Computed values

Within AM05, CrNi3Te4 [R3m] (magnetic ordering: 120° spiral) is found to have a density of states within about 0.4 eV of the Fermi energy of 0.832 states/eV per atom and a highest spin moment of any atom of 0.332 μB.
Within hybrid DFT (HSE06), Zr3TaNb8 [R3m] (+1% biaxial strain in the (10-10) plane, other dimensions held) is found to have a density of states within about 0.4 eV of the Fermi energy of 1.325 states/eV per atom, a total energy per atom referenced to zero strain of 3.924 meV atom⁻¹ and a mean biaxial stress (tension positive) of 3.067 GPa.
Hf2ZrWNi2Si6 [Cm] was studied in DFT (PBEsol) (remark: doubtful: the average over energy may be far from the value at the Fermi level itself, and can even change the other way), where its density of states within about 0.4 eV of the Fermi energy equals 0.545 states/eV per atom.
Within vdW-DF, V2Se3 [P-31c] (cell parameters taken from Cr2Se3) is found to have a density of states within about 0.4 eV of the Fermi energy of 0.796 states/eV per atom, a spin polarization P close to the Fermi level of 94.33 % and a highest spin moment of any atom of 2.069 μB.
Fe8Co4SnGe3 [P-43m] was studied in hybrid DFT (HSE06), where its density of states within about 0.4 eV of the Fermi energy equals 0.473 states/eV per atom, its spin polarization P close to the Fermi level equals -55.96 % and its highest spin moment of any atom equals 3.194 μB.
Co3Ga2SnGe [C2/c] (moments aligned ferromagnetically) was studied in DFT (r2SCAN), where its density of states within about 0.4 eV of the Fermi energy equals 0.429 states/eV per atom, its spin polarization P close to the Fermi level equals -8.90 % and its highest spin moment of any atom equals 0.894 μB.
Within mBEEF, Np2Te5 [P42/nmc] (remark: doubtful: the cells may be in different spin or electronic states, so their differences needn't come from the stated change) is found to have a density of states within about 0.4 eV of the Fermi energy of 1.228 states/eV per atom and a spin polarization P close to the Fermi level of 84.61 %.
Within vdW-DF-C09, Ni12AlAs3 [P4/mmm] is found to have a density of states within about 0.4 eV of the Fermi energy of 0.798 states/eV per atom.
MnFeNi6 [P4/mmm] (at p = 8 GPa) was studied in DFT (r2SCAN), where its density of states within about 0.4 eV of the Fermi energy equals 0.530 states/eV per atom, its spin polarization P close to the Fermi level equals -40.48 % and its highest spin moment of any atom equals 3.515 μB.
ScNi2Si3 [I4/mmm] was studied in N12, where its density of states within about 0.4 eV of the Fermi energy equals 0.477 states/eV per atom.
Y5ScZn6 [Immm] was studied in hybrid DFT (HSE06), where its density of states within about 0.4 eV of the Fermi energy equals 0.638 states/eV per atom.
Within DFT (r2SCAN), MnRuCoGa [R3m] (cell parameters taken from MnRuIrGa) (remark: doubtful) is found to have a density of states within about 0.4 eV of the Fermi energy of 0.637 states/eV per atom and a highest spin moment of any atom of 3.532 μB.
NbCo [Pnma] was studied in DFT (LDA), where its density of states within about 0.4 eV of the Fermi energy equals 1.065 states/eV per atom.
Within HSEsol, TiCr2RuC2 [P63/mmc] (remark: doubtful: the cells may be in different spin or electronic states, so their differences needn't come from the stated change) is found to have a density of states within about 0.4 eV of the Fermi energy of 0.578 states/eV per atom.
CaAuGa [Pnma] (applied [001]–[100] shear of +3.6%) was studied in DFT (PBEsol), where its density of states within about 0.4 eV of the Fermi energy equals 0.482 states/eV per atom, its total energy per atom referenced to zero strain equals 1.822 meV atom⁻¹ and its stress in shear equals 0.760 GPa.
Within mBEEF, TaSe5 [Cmcm] (-1% biaxial strain in the (100) plane) is found to have a density of states within about 0.4 eV of the Fermi energy of 0.322 states/eV per atom.